Computed values

With TASK on r²SCAN geometries, we obtain for Si3Ge (P-4m2) with N on 2.08% of the Si sites (7.5×10²⁰ cm⁻³) (ordered alloy, periodic array of neutral dopants, site beside 4 Si, at the undoped r2SCAN lattice, site symmetry m, no spin-orbit coupling) (remark: not checked against measurements) a nitrogen character of the conduction band edge of 0.1 % and a CBM exchange splitting ΔEex (minority − majority) of 0.021 eV.
With r2SCAN, we obtain for Si:N (Fd-3m, [N] = 7.7×10²⁰ cm⁻³, 1.56% of Si sites) (periodic dopant array, charge state q = 0, cell fixed to the undoped r2SCAN lattice, local symmetry 3m, no SOC) (remark: not checked against measurements; another form is close in energy, and other methods may prefer it) a nitrogen character of the conduction band edge of 4.4 % and a CBM exchange splitting ΔEex (minority − majority) of -0.150 eV.